First-principles data

Compound & Space group & System & Theory & Remark & Enthalpy of formation [eV/atom] \\
\hline
tetragonal YScCr₂O₈ & I4̄m2 & - & DFT-r2SCAN & - & -2.75 \\
triclinic SrMg₅TeSe₅ & P1 & - & DFT-PBEsol & - & -1.28 \\
tetragonal CaMg₄Au₂ & P4₂/mnm & - & PET-MAD-S 1.6 (machine-learned potential) & - & -0.52 \\
rhombohedral InSnTe & R3̄m & 2D form, 1 layer thick & r²SCAN+D3(BJ) & - & -0.24 \\
tetragonal CsRbSn₄Br₁₀ & I422 & - & DFT-PBEsol & - & -1.20 \\
tetragonal BaGa₃Al & I4mm & - & DFT-PBEsol & - & -0.43 \\
Hf3In5 & Cmmm & - & r²SCAN+SOC & doubtful: it includes the strain energy of another functional's geometry & -0.20 \\
tetragonal LaPd₂GaGe & P4/nmm & - & DFT-r2SCAN & - & -0.90 \\